Simulation summary

Within r2SCAN molecular dynamics, the recoil ejection of SiF from the surface of Si(111):Cl (1 Cl per top Si) after Cl → F exchange at 5.2 sites/nm² (kick along the outward normal to the group SiF as a whole, which has 3 Si-Si bonds to the surface and whose Si lies 2.06 Å below the highest atom, 1.15 nm² cell at 0 K, one trajectory after a recoil of 7.684 eV) is found to have a force on SiF at 9.41 fs (positive back toward the surface) of 3.32 eV/Å, a force on SiF at 19.96 fs (positive back toward the surface) of 4.58 eV/Å, a force on SiF at 33.5 fs (positive back toward the surface) of 2.19 eV/Å, a force on SiF at 49.78 fs (positive back toward the surface) of 0.73 eV/Å, a force on SiF at 67.86 fs (positive back toward the surface) of 0.83 eV/Å and a force on SiF at 90.69 fs (positive back toward the surface) of 0.49 eV/Å.